{"formula": "Ce3Tl", "sg": "Pm-3m", "xc": "DFT (r2SCAN)", "L* value": 83, "redness (a*)": 1, "color parameter b*": 6, "CIELAB chroma": 6}